First-principles data

We ran r2SCAN+U on FeSnSbO6 (space group P42nm) and found that its electron mass (in the ab plane) is 23 m_e and its electron mass (along c) is 2.1 m_e. When Ti2O(PO4)2 (space group C2/m) is calculated with r²SCAN, the electron effective mass is 5.00 m_e. We ran r²SCAN on Fe3Co (space group Cmme) and found that its electrons per atom (filled shells, Fe 3d) is 6.8, its band centre from the Fermi level (filled shells, Fe 3d) is -2.43 eV, its electrons per atom (filled shells, Co 3d) is 7.7 and its band centre from the Fermi level (filled shells, Co 3d) is -3.18 eV. We ran r2SCAN+rVV10 on Na2U2PuSe6 (space group C2/m) and found that its nearest neighbours (U–Se) is 2.87 Å, its nearest neighbours (Pu–Se) is 2.92 Å and its nearest neighbours (Na–Se) is 3.02 Å. We ran r2SCAN+rVV10 on TaVSe4 (space group C2/m) and found that its volume is 22 Å³/atom. When MoMn2Pt9 (space group P4/mmm) is calculated with r²SCAN, the nearest neighbours (Mn–Pt) is 2.74 Å, the nearest neighbours (Mo–Pt) is 2.75 Å and the nearest neighbours (Pt–Pt) is 2.75 Å. When Ca2CuZn3Ga4 (space group P-4m2) is calculated with r²SCAN (remark: metallic, and in good metals electrons carry most of the heat), the bulk over shear modulus is 2.22, the longitudinal sound speed is 4.40 km/s, the transverse sound speed is 2.33 km/s, the mean sound speed is 2.61 km/s, the Debye temperature is 294 K and the minimum lattice thermal conductivity is 0.72 W/(m K). When GaAlS3 (space group Cmc21) is calculated with r2SCAN+rVV10, the calculated least direct gap slope with log volume is 3.23 eV and the hydrostatic bulk modulus is 36.4 GPa. When HgFeCl2 (space group C2/m) is calculated with r2SCAN+U+rVV10, the hole density of states mass is 2.6 m_e, the effective density of valence states at 300 K is 1e+20 per cm³ and the distance to the next valence band of its spin is 0.00 eV. When PbHf(AsO4)2 (space group C2/m) is calculated with r2SCAN shifted to the HSE06 gap, the refractive index at 589 nm (along b) is 1.85, the refractive index at 589 nm (nearly perpendicular to the bc plane) is 1.89 and the refractive index at 589 nm (at 7° from c) is 1.92. We ran r²SCAN on Mn2Pd6Cu (space group Fmmm) and found that its quadrupole coupling size (Cu) is 8.51 MHz and its highest NQR line (Cu) is 4.35 MHz. When CuGe2As3 (space group Cc) is calculated with r²SCAN, the resistivity times mean free path along worst axis is 553 ×10⁻¹⁶ Ω m². We ran r2SCAN+U on Na3FeO4 (space group P2/c) and found that its electron density of states mass is 9.3 m_e, its effective density of conduction states at 300 K is 7.2e+20 per cm³, its distance to the next conduction band of its spin is 0.00 eV, its hole mass is 16 m_e, its hole density of states mass is 15 m_e and its effective density of valence states at 300 K is 1.5e+21 per cm³. When KCuS (space group Pnma) is calculated with r2SCAN+rVV10, the field gradient Vzz (K) is -1.37 ×10²¹ V/m², the field gradient's asymmetry (K) is 0.20, the quadrupole coupling size (K) is 1.99 MHz, the highest NQR line (K) is 1.00 MHz, the field gradient Vzz (Cu) is -9.38 ×10²¹ V/m² and the field gradient's asymmetry (Cu) is 0.05. We ran r2SCAN+rVV10 on TlAtBr4 (space group C2/c) and found that its field gradient Vzz (Tl) is -2.69 ×10²¹ V/m², its field gradient's asymmetry (Tl) is 0.89, its field gradient Vzz (At) is 380 ×10²¹ V/m² and its field gradient's asymmetry (At) is 0.01. When Fe3O2F4 (space group P1) is calculated with r2SCAN+U, the nearest neighbours (Fe–O) is 1.85 Å and the nearest neighbours (Fe–F) is 1.98 Å.